| Formula | Case | Functional | Remark | E_f (vs. CH4(g), H2(g)) [eV] |
|---|---|---|---|---|
| ring-C6 adsorbed on Ru(0001) | ring-C6: a ring of bare carbon atoms | optB88-vdW//rev-vdW-DF2 | the same calculation in rev-vdW-DF2 missed its lab check | 9.79 |